Simulation summary

At the MS2 level, Ga5In2As7 (space group Cm) (Cm order with 33% unlike pairs) (remark: doubtful: it includes the strain energy of another functional's geometry) shows a relative energy taking the Cm atomic ordering with 48% unlike-species pairs as zero of 1.688 meV per atom.

According to PBEsol, Al3Ga4As7 (space group Cm) (Cm order with 52% unlike pairs) (remark: doubtful: it includes the strain energy of another functional's geometry) has a relative energy taking the Cm atomic ordering with 48% unlike-species pairs as zero of 0.316 meV per atom.